First-principles data

| compound | theory | interfacial energy γ [J m-2] |
|---|---|---|
| Ga/AlGaSb₂(110) | r2SCAN meta-GGA | 0.623 |
| Ba on ZnS(110) | r2SCAN meta-GGA | -4.95 |
| Sr/Ge(111) | r2SCAN meta-GGA | -2.24 |
| Ni2Si on InGaP2(001) | r2SCAN meta-GGA | 1.24 |
| W on AlGaSb2(001) | r2SCAN meta-GGA | 1.66 |
| PtGe/InAlAs₂(110) | r2SCAN meta-GGA | 0.793 |
| Be/CdZnTe₂(110) | r2SCAN meta-GGA | 1.74 |
| WC/CdTe(001) | r2SCAN meta-GGA | 2.76 |
| PtSi/Ga₂AsSb(110) | r2SCAN meta-GGA | 0.663 |
| Ni₂Si/Ge(110) | r2SCAN meta-GGA | 1.16 |
| Sc/BP(110) | r2SCAN meta-GGA | -2.26 |
| Zr₃Si₂/Si(111) | r2SCAN meta-GGA | 0.771 |